First-principles data

| Crystal | Symmetry | Functional | States at the Fermi level per eV per atom of its element (Ba 5d) | States at the Fermi level per eV per atom of its element (Co 3d) | States at the Fermi level per eV per atom of its element (Ni 3d) | States at the Fermi level per eV per atom of its element (Ge 4s) | States at the Fermi level per eV per atom of its element (Ge 4p) |
|---|---|---|---|---|---|---|---|
| BaCoNiGe2 | I-4m2 | r²SCAN | 0.25 | 0.51 | 0.39 | 0.027 | 0.32 |